Computed values

crystal & case & method & remark & initial-state zinc 1s core-electron binding energy minus its mean value in the film without defects [eV] & Zn 1s binding energy shift in the initial-state approximation, relative to the same atom without the defect [eV] \\
\hline
amorphous InGaZnO4 (cooled at 270 K/ps) & Zn atom (bonded to 5 O; to 4 O without the defect; 3.70 Å from the defect) at an O vacancy (charge +2; the missing O was bonded to 1 In and 2 Ga; nearest metals Ga at 1.6 Å, Ga at 2.1 Å, In at 2.3 Å, In at 3.3 Å and Zn at 3.6 Å) & DFT (r2SCAN) & not checked against measurements; a learned potential made the glass; includes a lasting rearrangement of the glass; without the cell's charged background, about 0.2 eV higher per unit of positive charge; with the core hole its sign may differ & 0.00 & -0.03 \\